Calculated properties

When O1-NiO2 in P-3m1 is calculated with LDA+U (remark: doubtful: it relaxed to a cell whose proportions differ from the given one's by over 8%; without LO-TO splitting), the top zone-centre optical mode is 696 cm^-1. We ran BEEF-vdW on ordered Hg0.6Zn0.4Te in #119 (-2.4% uniaxial strain along [001]) (remark: doubtful: the result may have an error that comes from the set-up or the analysis) and found that its softest optical mode frequency at q = 0 (negative if unstable) is -54.24 cm^-1. When HfNi6Al in P4/mmm (on the lattice of HfNi6Sn) is calculated with DFT-HSE06, the computed band-gap energy is 0.00 eV. We ran DFT-r2SCAN on TeSeO6 in R-3 (+2.4% uniaxial strain along [0001]) (remark: without LO-TO splitting) and found that its top zone-centre optical mode is 775 cm^-1. When Ce2AuZnSi2 in #187 is calculated with HSEsol (remark: doubtful), the average volume per atom is 21.9 Å³/atom. We ran DFT (LDA) on H4SnNCl3 in #146 (at 4.5 GPa) (remark: without LO-TO splitting) and found that its top zone-centre optical mode is 3269 cm^-1. When V2CGe in #194 is calculated with DFT (LDA), the average volume per atom is 11.4 Å³/atom. We ran MS0 on Sr2PbSe3 in #164 and found that its computed lowest direct bandgap is 2.084 eV. When Si2Te in #63 (at 8 GPa) is calculated with r²SCAN+rVV10, the mean density of states in a window of roughly ±0.2 eV centred on E_F is 0.209 states/eV per atom. When Sc4As3S in #65 is calculated with DFT-PBEsol (remark: without LO-TO splitting), the top zone-centre optical mode is 286 cm^-1. We ran r²SCAN+SOC on MoRuNiAl in F-43m and found that its mean density of states in a window of roughly ±0.2 eV centred on E_F is 0.970 states/eV per atom, its maximum local spin moment is 0.637 μB and its max. abs. orbital moment on a single atom is 0.050 μB. We ran BEEF-vdW on Ca6Si2SO in C2/m and found that its average volume per atom is 24.9 Å³/atom.